Calculations on Sr5AsP7 (Cm) with DFT (LDA) (remark: doubtful: it includes the strain energy of another functional's geometry) yield an E_form of -1.0 eV per atom.
With r²SCAN+D3(BJ)-ATM, we obtain for VNb2TaC4 (Pmmm) an E_form of -0.6 eV per atom.
With DFT (LDA), we obtain for SnGeS3 (R-3) (remark: doubtful: it includes the strain energy of another functional's geometry) an E_form of -0.3 eV per atom.
With DFT-HSE06, we obtain for V3GaC2 (P6_3/mmc) an E_form of -0.7 eV per atom.
Calculations on SrCaMg4P2As2 (Cm) with rev-vdW-DF2 yield an E_form of -1.0 eV per atom.
With DFT-PBEsol, we obtain for ZrRu3C (Pm-3m) an E_form of -0.4 eV per atom.
Calculations on LaRu2Cu2C (P4/mmm) with DFT (LDA) (remark: doubtful: it includes the strain energy of another functional's geometry) yield an E_form of 0.0 eV per atom.
With DFT-HSE06, we obtain for Cd3Al3Bi3SeS2 (Cm) an E_form of -0.4 eV per atom.
Calculations on CaLa2Li3 (P4/mmm) with DFT-PBEsol yield an E_form of 0.1 eV per atom.
With r²SCAN+rVV10, we obtain for anti-Ruddlesden–Popper Ca4Bi2O an E_form of -1.8 eV per atom.
With DFT-PBEsol, we obtain for Li2CdSnTe4 (I-42m) an E_form of -0.5 eV per atom.
Calculations on Y4AgAl3 (Pmmm) with DFT-HSE06 yield an E_form of -0.5 eV per atom.
With optB86b-vdW, we obtain for Ge3O4 (P2_1/c) (remark: doubtful: it includes the strain energy of another functional's geometry) an E_form of -1.6 eV per atom.
With PET-OMat-S (machine-learned potential), we obtain for Sr2PtAu (Amm2) an E_form of -0.8 eV per atom.
Calculations on Bi2Te2Se (P2_1/m) with DFT-r2SCAN yield an E_form of -0.2 eV per atom. As measured, Bi2Te2Se (R-3m) has a formation enthalpy of -112 kJ/mol.
With optB88-vdW, we obtain for Rb2InGaH4 (Amm2) an E_form of -0.2 eV per atom.
Calculations on La2OsPd (Amm2) with DFT-PBEsol (remark: doubtful: it relaxed to a cell whose proportions differ from the given one's by over 8%) yield an E_form of -0.3 eV per atom.
With optB88-vdW, we obtain for TaHfMo4 (P-3m1) an E_form of -0.1 eV per atom.
With DFT-HSE06, we obtain for Fr2CuAgTiS4 (C222) an E_form of -1.1 eV per atom.
With DFT-HSE06, we obtain for MgCdZn5Se7 (R3m) (remark: doubtful: it includes the strain energy of another functional's geometry) an E_form of -0.9 eV per atom.
Calculations on HfSc2Au (P4/mmm) with PET-OMat-S (machine-learned potential) yield an E_form of -0.4 eV per atom.
Calculations on In2Ga4N4SbAs (C2) with DFT-r2SCAN yield an E_form of -0.1 eV per atom.
Calculations on Ba3Mg2 (P-3m1) with rSCAN (remark: doubtful: it includes the strain energy of another functional's geometry) yield an E_form of 0.0 eV per atom.
Calculations on Hf2Si2TeSe (P4mm) with PET-MAD-S 1.6 (machine-learned potential) yield an E_form of -0.9 eV per atom.